Task: estimate the r2SCAN+rVV10 shifted to the HSE06 gap result for Tl<sub>2</sub>Ge<sub>3</sub>Br<sub>8</sub> in #12.
Answer: long-wavelength refractive index 2.29, high-frequency dielectric constant 5.23, refractive index at 589 nm 2.44, long-wavelength birefringence 0.110, Δn(589 nm) 0.152 and Abbe's number 11